Computed values

intermetallic CoCu2Al3 (No. 12); r2SCAN meta-GGA; E_f -0.32 eV per atom
calcium gallium nitride (CaGaN) (No. 129); MACE-MPA-0 (machine-learned potential); E_f -0.75 eV per atom
lithium hexafluorotantalate (LiTaF6) (No. 225); DFT-LDA; E_f -3.41 eV per atom
barium magnesium lanthanum oxide (BaMgLa2O5) (No. 71); MACE-MPA-0 (machine-learned potential); E_f -3.20 eV per atom
Al2 In1 N1 Sb2 (No. 8); revTPSS (remark: doubtful: it includes the strain energy of another functional's geometry); E_f -0.20 eV per atom
Ga2 N1 P1 (No. 25); HSE06 hybrid DFT (remark: doubtful: it includes the strain energy of another functional's geometry); E_f -0.32 eV per atom
zirconium aluminum gallium carbide (Zr6Al2GaC3) (No. 12); HSE06 hybrid DFT; E_f -0.80 eV per atom
Pd3RuSi8 (Pm-3m); AM05; E_f -0.37 eV per atom
H2 Te1 Zr1 (No. 160); DFT (PBEsol); E_f -0.68 eV per atom
LaMo2Sn2C (P4/mmm); DFT (PBEsol); E_f -0.23 eV per atom
CaAgP (F-43m); RPA@r2SCAN; E_f -0.51 eV per atom
barium lanthanum selenide (Ba3La4Se9) (No. 146); SevenNet-l3i5 (machine-learned potential); E_f -2.00 eV per atom
Cu1 P3 Si2 (No. 44); PET-OMat-S+D3(BJ) (machine-learned potential); E_f -0.21 eV per atom
Zn5AgSi (P4/mmm); r2SCAN meta-GGA; E_f 0.08 eV per atom
tin mercury sulfide (SnHg3S4) (No. 215); PET-MAD-S 1.6 (machine-learned potential); E_f -0.18 eV per atom
Ge1 Mg1 S4 Tl2 (No. 121); SCAN+rVV10; E_f -0.79 eV per atom
Al1 B2 Ga2 Sb5 (No. 8); MS-PBEl; E_f 0.16 eV per atom
intermetallic SrCa2Au3 (No. 123); MS-B86bl; E_f -0.71 eV per atom
scandium zirconium oxide (Sc4ZrO4) (No. 87); WC (remark: doubtful: it includes the strain energy of another functional's geometry); E_f -2.69 eV per atom
Ag2 Ba2 S4 Sc2 Se1 Te1 (No. 38); rMS-RPBEl; E_f -1.40 eV per atom
Hf2TiAl (Fm-3m); r2SCAN meta-GGA (remark: doubtful); E_f -0.19 eV per atom
Cu2 Ge1 Sn1 Y2 (No. 187); vdW-DF3-opt2; E_f -0.65 eV per atom
Al8 As3 P1 Sb4 (No. 160); DFT (PBEsol); E_f -0.25 eV per atom
Br1 F3 Pd1 Rb2 (No. 38); PET-MAD-S 1.6+D3(BJ) (machine-learned potential); E_f -2.20 eV per atom
barium strontium beryllium arsenide (BaSrBeAs2) (No. 36); PET-OMAD-S (machine-learned potential); E_f -0.88 eV per atom
intermetallic Ta2RhAl3 (No. 194); mBEEF; E_f -0.62 eV per atom
calcium zirconium phosphide (CaZrP2) (No. 166); r2SCAN meta-GGA; E_f -1.48 eV per atom
Ba1 S1 Se2 (No. 9); r2SCAN meta-GGA (remark: doubtful: it relaxed to a cell whose proportions differ from the given one's by over 8%); E_f -1.12 eV per atom
scandium gallium aluminum nitride (ScGa2AlN4) (No. 10); HSE06 hybrid DFT (remark: doubtful: it includes the strain energy of another functional's geometry); E_f -0.87 eV per atom
intermetallic In2Al (No. 140); DFT (PBEsol); E_f 0.08 eV per atom
C1 N3 Ta3 Ti1 (No. 99); DFT (PBEsol); E_f -1.18 eV per atom
CrCuSe4 (P2/m); GAM; E_f -0.05 eV per atom